{"compound": "Hf4O2N3", "space_group": "Cm", "method": "GGA-PBEsol", "calculated band-gap energy [eV]": 0.00}
{"compound": "Zn4SSe3", "space_group": "Cm", "system": "neutral S vacancy, 32-site supercell, all Δμ = 0 relative to the elemental phases", "method": "PET-OMAD-S (machine-learned potential)", "defect formation energy [eV]": 3.55}
{"compound": "Al2GaRu3", "space_group": "Cmmm", "system": "(010)-oriented surface, film thickness 19.0 Å", "method": "HSE06", "work function [eV]": 4.90}
{"compound": "LiC2HO2", "space_group": "P-1", "method": "r2SCAN+rVV10", "remark": "doubtful: it includes the strain energy of another functional's geometry", "ΔH_f [eV per atom]": -1.16}
{"compound": "Ba3O2", "space_group": "I41md", "system": "(110)-oriented surface, film thickness 10.9 Å", "method": "r²SCAN", "surface energy [J m-2]": 0.26}
{"compound": "AlMo5Nb6", "space_group": "Immm", "system": "(001)-oriented surface, film thickness 20.3 Å", "method": "GGA-PBEsol", "work function [eV]": 4.81}
{"compound": "Al4In3MgSr2", "space_group": "P-4m2", "system": "Al-site Cd (site 1 of 3), 1/16 substitution", "method": "r²SCAN", "energy of substitution [eV]": -0.26}
{"compound": "Ti2VGe2", "space_group": "P4/mbm", "method": "HISS", "calculated band-gap energy [eV]": 0.00}
{"compound": "Mn8In", "space_group": "I4/mmm", "method": "r²SCAN", "remark": "doubtful: it includes the strain energy of another functional's geometry", "ΔH_f [eV per atom]": 0.55}
{"compound": "MnB4", "space_group": "Pnnm", "method": "TPSS", "net magnetization [μB/atom]": 0.12}
{"compound": "Al2AuZr", "space_group": "Cmcm", "system": "(010)-oriented surface, film thickness 15.3 Å", "method": "PET-OMat-S (machine-learned potential)", "surface energy [J m-2]": 1.54}
{"compound": "Sc4AsS3", "space_group": "I4/mmm", "system": "neutral S vacancy (site 1 of 2), 32-site supercell, all Δμ = 0 relative to the elemental phases", "method": "r2SCAN+rVV10", "defect formation energy [eV]": 4.70}
{"compound": "RuPtAl4", "space_group": "R-3m", "system": "Si substituting for Al (4-fold site), 1 in 16", "method": "r²SCAN", "lattice constant a [Å]": 4.118, "lattice parameter c [Å]": 20.50, "⟨d⟩ from the doped site to its 4 NNs [Å]": 2.453, "per-atom volume change ΔV/V_0 [%]": -0.753}
{"compound": "Zr3Nb2N5", "space_group": "C2/m", "method": "GGA-PBEsol", "volume per atom [Å3/atom]": 11.3}
{"compound": "Sn4AgPt2", "space_group": "R-3m", "system": "neutral antisite Ag on the Pt sublattice, cell size N_atoms = 28", "method": "HSE06", "near-Fermi-level density of states (DOS, window half-width ≈ 0.4 eV) [states/eV per atom]": 0.314}
{"compound": "Co2IrSc4", "space_group": "R-3m", "system": "Co-site Al, 1/8 substitution", "method": "vdW-DF2", "energy of substitution [eV]": 0.16}
{"compound": "Zn4HgS2Te3", "space_group": "Cm", "method": "GGA-PBEsol", "incompressibility [GPa]": 56}
{"compound": "Zn4CaSr5", "space_group": "P4/mmm", "system": "(110)-oriented surface, film thickness 8.2 Å", "method": "LDA", "calculated band-gap energy [eV]": 0.00}
{"compound": "Sc5Sb4S", "space_group": "I4/mmm", "system": "(100)-oriented surface, film thickness 8.1 Å", "method": "HSEsol", "calculated band-gap energy [eV]": 0.00}
{"compound": "Bi2Cu2YTe2O4", "space_group": "I4/mmm", "system": "neutral Bi vacancy, cell size N_atoms = 33", "method": "r2SCAN+D3(BJ)", "mean radial displacement of the defect's first coordination shell (positive outward) [Å]": 0.114, "largest displacement of a host atom [Å]": 0.197}
{"compound": "NiNbGe", "space_group": "Pnma", "system": "(010)-oriented surface, film thickness 7.5 Å", "method": "SG4", "work function [eV]": 4.43}
{"compound": "GaAlBAs3", "space_group": "Cm", "system": "(010) surface, 3.8 Å film", "method": "HSE06", "E_vac − E_VBM [eV]": 5.79}
{"compound": "Mo3W2Se10", "system": "Se-site P (site 2 of 5) in a sheet, 1/20 substitution", "method": "TASK", "E_vac − E_VBM [eV]": 5.25}
{"compound": "MoNb2Ti", "space_group": "F-43m", "system": "(110)-oriented surface, film thickness 4.5 Å", "method": "BLYP", "remark": "doubtful: it includes the strain energy of another functional's geometry", "surface energy [J m-2]": 1.56}
{"compound": "InCoIrSc", "space_group": "F-43m", "system": "Sc-site Y, 1/8 substitution", "method": "GGA-PBEsol", "near-Fermi-level density of states (DOS, window half-width ≈ 0.4 eV) [states/eV per atom]": 0.457}
{"compound": "PtMgAs", "space_group": "F-43m", "method": "LDA", "near-Fermi-level density of states (DOS, window half-width ≈ 0.2 eV) [states/eV per atom]": 0.427, "mean Fermi speed [10⁵ m/s]": 7.105}
{"compound": "stannite CdCu2SiTe4", "space_group": "I-42m", "system": "Cu-site Sb, 1/8 substitution", "method": "PBE0", "calculated widest DOS gap near the Fermi level E_F [eV]": 1.495, "calculated energy of the lowest unoccupied state relative to the highest occupied state [eV]": 1.495}
{"compound": "Sn2GaAu2", "space_group": "Cmc21", "method": "GGA-PBEsol", "near-Fermi-level density of states (DOS, window half-width ≈ 0.4 eV) [states/eV per atom]": 0.286}
{"compound": "Ga3In6BP4As6", "space_group": "C2", "method": "r²SCAN", "mean Ga–neighbor distance (4 nearest neighbors) [Å]": 2.489, "mean B–neighbor distance (4 nearest neighbors) [Å]": 2.133}
{"compound": "BaB2GeO6", "space_group": "R-3", "system": "Ge-site Al, 1/7 substitution", "method": "HSE06", "remark": "doubtful: it includes the strain energy of another functional's geometry", "energy of substitution [eV]": -1.00}
{"compound": "Zr2InAl", "space_group": "I-4m2", "system": "Ti substituting for Zr (site 1 of 2), 1 in 18", "method": "PBEsol+DMFT", "max. long-lived d moment (PM state) [Bohr magnetons]": 0.192, "maximum instantaneous local moment of a d shell [Bohr magnetons]": 1.654}
{"compound": "PdPtHf4", "space_group": "P4/mmm", "method": "HSE06", "near-Fermi-level density of states (DOS, window half-width ≈ 0.4 eV) [states/eV per atom]": 0.499, "Voigt–Reuss–Hill shear modulus [GPa]": 57.75, "E_VRH [GPa]": 153.2, "C11 [GPa]": 249.8, "C12 [GPa]": 91.57, "C13 [GPa]": 126.2}